DFT results

compound & system & method & remark & ¹¹⁵In NQCC (C_Q) [MHz] \\
\hline
amorphous InGaZnO4 cooled from the melt at 3 K/ps & In atom (bonded to 6 O at 2.14 to 2.29 Å), quenched, defect-free, sample ID 8 & HSE06 on r2SCAN geometries & such values missed their lab check, which had only other elements; a learned potential made the glass & 143 \\